## ScAlB3 (Cmcm)
DFT (r2SCAN) results
K0: 189 GPa

## C10H14N2O4S (P-1)
r²SCAN+rVV10 results
K0: 10 GPa

## CaLaPd5P2 (P4/mmm)
DFT (r2SCAN) results
K0: 120 GPa

## K3LiP2O7 (C2221)
DFT (r2SCAN) results
K0: 44 GPa